A C atom (in C4H12NO3Si; bonded to 2 H, O and Si) of the adsorbed product of the step O-SiMe2(NMe2)* + O3 → O-SiMe(NMe2)(CH2-OOOH)* (earlier: SiMe2(NMe2)2 binds at O-H and loses NMe2 as HNMe2) on (101) face of alpha-cristobalite SiO$_{2}$ carrying 4.9 hydroxyls per square nanometre as single silanols (adsorbed at a surface density of 0.61 × 10¹⁴ per cm²) was studied in r²SCAN on r²SCAN+rVV10 geometries (remark: the product may have lower forms), where its Bader charge of C (ground state) equals -0.18 e, its Bader charge of C (with the core hole, counting its charge) equals -0.83 e and its adsorbate's gain of Bader electrons with the core hole (which overstates the charge transfer) equals 0.09.